ordered Li2Se0.5S0.5 [P4/mmm]
functional: PET-OMat-S (machine-learned potential)
energy relative to the composition-weighted average of Li2S and Li2Se in their Fm-3m forms: 6.709 meV atom⁻¹